First-principles data

We ran r2SCAN on Ba3In(BO3)3 (R-3) (at 600 K) and found that its median MFP of heat-carrying phonons is 18 nm, its v_median of heat-carrying phonons is 2.6 km s⁻¹ and its median heat-carrier lifetime is 5.9 ps. When ZnInAsSe (R3m, rhombohedral) is calculated with r2SCAN+rVV10 and r2SCAN (remark: signs depend on the cell's orientation), the piezoelectric stress coefficient e15 is 0.02 C/m2, the piezoelectric stress coefficient e22 is 0.05 C/m2, the piezoelectric stress coefficient e31 is 0.07 C/m2 and the piezoelectric stress coefficient e33 is 0.00 C/m2.